First-principles data

compound & symmetry & system & theory & remark & result \\
\hline
bilayer of ZrSSe (Se-Zr-S from the bottom) on ZrSSe (S-Zr-Se from the bottom) in AbC AcB stacking & - & stacking sequence read from the bottom up, capital letters denote anions & HSE06 on r²SCAN+rVV10 geometries & not checked against measurements & computed electronic band gap 1.40 eV \\
the aqueous cleavage of the Ge-Ge bond of Ge(OH)-Ge at a corner of a ten-atom cage cut from germanium and capped with H, as on a (111) face (a cluster model of germanium) by HF & - & 3 further explicit waters, etchant at 1 mol/L, associative path & r²SCAN-D4/SMD//B3LYP-D4 & this method missed its lab check; no saddle was found, so a constrained structure stands in for it & ΔG‡ of TS2 (Ge–Ge scission, 25 °C) measured from the separated reactants 130.1 kJ/mol \\
glassy Ga$_{2}$O$_{3}$ & - & Ga atom (with a share of the trapped electrons; neighbours O at 1.91, 1.93 and 2.02 Å; nearest metal Ga at 2.40 Å; 1.63 Å from the defect) at an O vacancy holding one H (charge -1; as H on metal; the missing O was bonded to 3 Ga; nearest metals Ga at 1.6 Å, Ga at 1.9 Å, Ga at 2.1 Å, Ga at 3.2 Å and Ga at 3.4 Å) & r2SCAN & such values missed their lab check; a learned potential made the glass; metals trap two of the electrons; the sign means little, as η is near 1 & ⁷¹Ga quadrupole coupling C_Q (eQV_zz/h) -32.1 MHz; EFG asymmetry parameter η 0.91 \\
vapor-phase conversion of SiH$_{2}$I$_{2}$ and SiCl$_{4}$ into SiHClI$_{2}$ and SiHCl$_{3}$ by exchange of ligands & - & - & ωB97M-V//ωB97X-D3(BJ) & not checked against measurements & enthalpy of reaction at 298 K -0.6 kJ/mol; Δ$_{r}$G(100 °C, 1 bar) -7.6 kJ/mol; Δ$_{r}$G(200 °C, 1 bar) -9.4 kJ/mol; Δ$_{r}$G(300 °C, 1 bar) -11.2 kJ/mol; Δ$_{r}$G(400 °C, 1 bar) -12.9 kJ/mol \\
gas-phase ligand-exchange intermediate (reactants TaHF$_{4}$ + BH$_{3}$, products TaH$_{2}$F$_{3}$ + BH$_{2}$F) & - & singlet state, old and new bonds both present & ωB97X-D3(BJ) & - & Ta–F distance (bond broken in the reaction) 2.08 angstrom; MBO(Ta–F) for the bond broken during the reaction 0.50; B–H distance (bond broken in the reaction) 1.31 angstrom; MBO(B–H) for the bond broken during the reaction 0.50; r_Ta–H (bond formed during the reaction) 1.94 angstrom; MBO(Ta–H) for the bond formed during the reaction 0.46 \\
hydrolysis of the Si–O bond in SiF$_{3}$-OGa(OH)$_{2}$(H$_{2}$O) (gallium silicate cluster model) by water in aqueous solution & - & associative reaction in pure water with 3 more waters included explicitly & ωB97M-V/C-PCM//B3LYP-D4 & this method missed its lab check; the metal has fewer neighbors than in many solids, so may react far more easily than its film; the metal may hold too few waters; forms with a further bridge, which can be much lower, were left out & Gibbs energy of activation at 25 °C taken as the largest increase from the reactants or any preceding minimum 39.1 kJ/mol; log10 of the reaction rate per bond in 1/s from the Eyring equation for pure water at 25 °C 5.9 \\
cubic scandium trialuminide & Pm$\bar{3}$m & potassium at the scandium position (K$_\text{Sc}$), rich limits from the elemental reference phases or the onset of spontaneous vacancy formation, neglecting secondary compound phases & PBEsol on r²SCAN geometries & not checked against measurements & heat of solution of bulk potassium at the Al-rich limit 1.96 eV; heat of solution of bulk potassium at the Sc-rich limit 3.86 eV \\
a-Si$_{3}$N$_{4}$ with 4.3 NH$_{2}$/nm² and 4.3 NH/nm² & - & etch step (*N)SiF3 + HF(g) + H2O(g) → *NH + H2O(g) + SiF4(g) (HF breaking the last Si-N back bond, with H2O as the proton's relay; once the site has reacted with 2 HF), at the Si atom initially coordinated to three F at 1.58, 1.58 and 1.58 Å and one N at 1.67 Å, breaking the 1.67 Å bond, 1.16 nm² supercell & RPBE//r²SCAN+rVV10 & not checked against measurements; a proton is already shared or passed in the adsorbed state; one patch of a glass that a learned potential made; one site of one small amorphous model; the surface is metastable, as it has a lower form & pre-reaction coadsorption energy of the two molecules (negative values indicate binding) -0.67 eV \\
pristine ($\bar{1}$11) facet of m-HfO$_{2}$ & - & C atom (bonded to 3 H and C; one of 2 alike) of intact adsorbed Ru(EtCp)2, at a coverage of 0.76/nm² & HSE06 ΔSCF on r²SCAN+rVV10 geometries & not checked against measurements & core-level C 1s binding-energy shift (relative to C bonded to 3 H and C in gaseous Ru(EtCp)2) 0.05 eV \\
gas-phase reaction RuOF$_{4}$ + HCOOH → RuO(HCOO)F$_{3}$ + HF & - & - & ωB97X-D3(BJ) (ωB97X-V for some structures) & - & activation entropy at 298 K and 1 bar relative to the separated reactants on the singlet surface -165.6 J/(mol K); ZPE(TS) − ΣZPE(isolated reactants) for the singlet path 1.2 kJ/mol \\
In-Ga-Zn oxide (amorphous, 3:1:1 metal atomic ratio) & - & O atom (bonded to 3 In and 1 Zn; 2.34 Å from the defect) at an O vacancy holding one H (charge +1; as H on metal; the missing O was bonded to 2 In, 1 Ga and 1 Zn; nearest metals Ga at 1.8 Å, Zn at 2.3 Å, In at 2.6 Å, In at 2.9 Å and In at 3.1 Å) & HSE06 on r²SCAN geometries & such values missed their lab check; a learned potential made the glass & ¹⁷O quadrupole coupling constant (C_Q) 4.19 MHz \\
zero-bias junction of FE Hf$_{0.5}$Zr$_{0.5}$O$_{2}$(001) (Pca2_1) with Ti-terminated TiN(111) on both sides & - & 8 cation planes thick, ordered alloy, rock-salt TiN strained to fit the film, abrupt single-domain model, polarization counted from cubic fluorite, polarized from bottom to top, with one O vacancy in the outermost layer at the bottom interface, one per 79 Å², neutral cell, planes counted from the interface that the polarization points away from & r²SCAN+rVV10 & not checked against measurements; the film became distorted at an interface & plane-resolved DOS at E = E$_{F}$ in cation plane no. 2 0.017 per eV per cation; plane-resolved DOS at E = E$_{F}$ in cation plane no. 3 0.0030 per eV per cation; plane-resolved DOS at E = E$_{F}$ in cation plane no. 4 0.00047 per eV per cation \\
Pd2Si & P-62m & Ti migration by the vacancy mechanism, on Pd's site, paired with a vacancy of Pd & r2SCAN & this method missed its lab check & diffusion activation energy at constant vacancy concentration 1.26 eV \\
atomic H adsorbed on Al/Cu-terminated η2-CuAl(001) (axes b < c < a) & - & - & rev-vdW-DF2 & - & net adsorbate charge (Bader partitioning of the electron density) -0.71 e; change in work function due to adsorption of one adsorbate per 1.23 nm² 0.24 eV; ω$_{max}$ of the adsorbate (harmonic) 1761 cm^-1 \\
GaP(001)-2×2:H & - & reaction Ga(CH3)3(g) + H* → Ga(CH3)2* + CH4(g) (exchange with a surface group; the molecule's C atom bonds to the surface group's H atom, and the rest of the molecule stays on the surface) at a surface P atom, dimers with one H each, 1.18 nm² simulation cell & transition-state theory on r²SCAN+rVV10 & not checked against measurements & log10 of the reaction rate per free site in s⁻¹ from the gas at 1 Torr and 400 °C -0.5; log10 of the reaction rate per free site in s⁻¹ from the gas at 1 Torr and 550 °C -0.4; log10 of the reaction rate per free site in s⁻¹ from the gas at 1 Torr and 700 °C -0.3; lg(k/s⁻¹), adsorbed state → TS, at 400 °C 5.9; lg(k/s⁻¹), adsorbed state → TS, at 550 °C 7.1; lg(k/s⁻¹), adsorbed state → TS, at 700 °C 7.9 \\
wurtzite AlN & P63mc & C on N's site next to S on N's site, charge +1, spin 1/2, about Cs symmetry, nucleus: S with 4 Al at 2.21 to 2.30 Å, part of the defect, 2.96 Å from the atom with the most spin & HSE06 & the isotropic part lacks core polarization & smallest-magnitude principal value of the ³³S hyperfine tensor 22.9 MHz; principal component of A(³³S) with the second-largest magnitude 23.2 MHz; largest-magnitude principal value of the ³³S hyperfine tensor 46.7 MHz \\